First-principles data

DFT-r2SCAN predicts that an unsupported nanowire of diameter 0.77 nm with its axis along [001], made of Si2 W1 [I4/mmm] (27 atoms per unit cell, composition W9Si18, competing nonmagnetic solution) (remark: not relaxed again in its lowest spin state; the magnetic state may be spurious) has an energy per 27-atom cell relative to the spin state with moments of up to 0.03 μB summing to 0.3 μB of 0.003 eV.